Calculated properties

Calculations on the (10$\bar{1}$0) surface of NiPd$_5$ (space group No. 164) (slab thickness = 9.6 Å) with MEAM (force field) yield a surface energy γ of 1.61 J/m2.
Calculations on the (101) surface of InTe (space group No. 140) (slab thickness = 5.4 Å) with r²SCAN (remark: doubtful: it includes the strain energy of another functional's geometry) yield a surface energy γ of 0.17 J/m2.
Calculations on the (110) surface of NbP (space group No. 109) (slab thickness = 7.0 Å) with WC (remark: doubtful: it includes the strain energy of another functional's geometry) yield a surface energy γ of 2.53 J/m2.
Calculations on the (100) surface of Fe$_2$ThCSi (space group No. 63) (slab thickness = 7.7 Å) with r²SCAN+rVV10 (remark: doubtful: it includes the strain energy of another functional's geometry) yield a surface energy γ of 2.44 J/m2.